Simulation summary

1. Cu2ZrSTe2 [C2/m]: DFT (PBEsol) volume 22.5 Å³ per atom
2. CsSiP2O7F [P21]: hybrid DFT (HSE06) calculated widest gap near the Fermi level 7.300 eV, calculated gap between filled and empty levels 7.300 eV
3. Cu4Co3 [R3]: MACE-MPA-0 (machine-learned potential) energy of formation 0.14 eV per atom
4. pyrite-type FeTe2 [Pa-3], (001) surface, 9.3 Å film: DFT-LDA surface energy 1.06 J/m²
5. ZnMgSiO4 [Imma]: AM05 (remark: doubtful: it includes the strain energy of another functional's geometry) energy of formation -2.32 eV per atom
6. Al3MgBa [I-4m2], substitutional indium on the magnesium site, 1/9 substitution: hybrid DFT (HSE06) density of states within about 0.4 eV of the Fermi level 0.275 states/eV per atom
7. Fe3Ti2Zr [P4/mmm], (110)-oriented surface, 4.2 Å thick: BEEF-vdW (remark: doubtful: it includes the strain energy of another functional's geometry) surface energy 2.15 J/m²
8. FeCo4Pt [P6/mmm], (10-10) surface, 10.4 Å film: DFT (PBEsol) mean distance to the nearest neighbour 2.325 Å, distance between the film's outermost nuclei 8.986 Å, shortest distance between two atoms 2.200 Å
9. SnLa2CaN [P2/m], substitutional sulfur on the nitrogen site, 1/6 substitution: DFT (r2SCAN) (remark: doubtful) substitution energy -0.26 eV
10. MnY2AsO8 [I-4m2]: DFT-LDA net moment 0.17 μB per atom
11. NbW3 [Fm-3m]: DFT (PBEsol) density of states within about 0.4 eV of the Fermi level 0.414 states/eV per atom
12. MgPt2AlGa [Fmm2]: DFT (r2SCAN) volume 16.6 Å³ per atom
13. AuPtCa2N [P4/mmm], neutral platinum on the gold site, 30-atom cell, chemical potentials of the pure elements: PET-MAD-S 1.6 (machine-learned potential) defect formation energy -0.07 eV
14. AgNbHf2 [P4/mmm], (110)-oriented surface, 4.8 Å thick: HISS (remark: doubtful: it includes the strain energy of another functional's geometry) surface energy 1.98 J/m²
15. AlIrMn2 [F-43m], (110)-oriented surface, 6.2 Å thick: DFT (r2SCAN) surface energy 1.84 J/m²
16. Al2In2P3As [Fmm2], neutral indium self-interstitial, 32-atom cell, chemical potentials of the pure elements: DFT (r2SCAN) defect formation energy 4.66 eV
17. HgCuAgSiS4 [I-4]: PET-MAD-S 1.6 (machine-learned potential) energy of formation -0.47 eV per atom
18. Ni3Fe4 [R3m]: DFT (r2SCAN) density of states within about 0.2 eV of the Fermi level 0.874 states/eV per atom, spin polarisation near the Fermi level -69.51 %, largest spin moment on one atom 2.940 μB
19. PdIrGe2 [Pmn21], (100)-oriented surface, 5.4 Å thick: r2SCAN+SOC surface energy 1.56 J/m²
20. MoNb2CN2 [P3m1], neutral vacant molybdenum site, 24-atom cell, chemical potentials of the pure elements: DFT (r2SCAN) defect formation energy 5.35 eV
21. Y2CaAs2 [P4/mbm]: hybrid DFT (HSE06) calculated band gap 0.00 eV
22. NiZr2LaN4 [Cmcm], substitutional zinc on the nickel site, 1/4 substitution: DFT (r2SCAN) density of states within about 0.4 eV of the Fermi level 0.318 states/eV per atom
23. YSc4AlN6 [C2/m]: PET-OMat-S+D3(BJ) (machine-learned potential) lowest optical phonon at the zone centre (negative if imaginary) -135.7 cm⁻¹
24. orthorhombic CoMnSi: GAM (remark: doubtful: it includes the strain energy of another functional's geometry) energy of formation -0.66 eV per atom
25. AlIn3Sc3N7 [R3m], substitutional hafnium on the scandium site (site 1 of 3), 1/9 substitution: optB88-vdW (remark: doubtful: it includes the strain energy of another functional's geometry) substitution energy 0.23 eV
26. ScKSe2 [R3m], (11-20)-oriented surface, 9.8 Å thick: optB88-vdW electron affinity 3.07 eV
27. InGeTe3 [R-3], freestanding sheet, 1 ML: DFT-LDA ionization potential 5.45 eV
28. GaInSSe [P2/m]: EV93 hole mass (harmonic mean over directions) 0.606 m_e
29. AuNi8La3 [Cm], neutral vacant lanthanum site (next to 3 Au, 1 La and 12 Ni), 36-atom cell, chemical potentials of the pure elements: r2SCAN+SOC (remark: doubtful: it includes the strain energy of another functional's geometry) defect formation energy 1.28 eV
30. AlIn2N3 [P63mc], neutral vacant aluminum site, 48-atom cell, chemical potentials of the pure elements: DFT (PBEsol) defect formation energy 8.20 eV
31. Pt6Cr2B, (111)-cut slab, about 14 Å thick, orientation given in the ordered crystal's axes, with molybdenum in place of the outermost chromium: HSE12 calculated band gap 0.00 eV
32. PdPtAg2O4 [P2/m]: MACE-MPA-0 (machine-learned potential) volume 14.1 Å³ per atom